compound & case & method & remark & result \\
\hline
amorphous In-Ga oxide (In:Ga = 2:1) & O atom (bonded to 2 In and 1 Ga at 1.83 to 2.13 Å), defect-free, quenched sample 6 & r2SCAN with semicore states & such values missed their lab check; a learned potential made the glass & oxygen-17 quadrupolar coupling C_Q 4.83 MHz \\
GaN (10-10) surface, bare before adsorption, with 2.0 × 10¹⁴ H atoms/cm² adsorbed & 0.99 nm^2 surface supercell & HSE06//r2SCAN+rVV10 & - & vacuum-level shift ΔE_vac from the unmodified surface, with the slab-interior potential as reference -0.01 eV \\
N diffusion along the coincidence interface of Mo(110) with Ti-terminated TiN(111) & matched at 14:13 surface cells, rotated by 0.8°, TiN strained by 0.2% and -2.7% & PBEsol & the same calculation in r2SCAN missed its lab check; an idealized interface & nitrogen interstitial migration energy in the [-111] direction 2.24 eV; nitrogen interstitial migration energy in the [1-12] direction 2.24 eV \\
diffusion of the pair of substitutional Cu and a vacancy on Ta sites along the (11-22) twin boundary in WC-type TaN & - & PBEsol & not checked against measurements; not relaxed in its magnetic state & excess migration barrier over bulk for the easiest direction -0.61 eV; migration barrier in the easiest direction minus the bulk's, plus the segregation energy -3.68 eV \\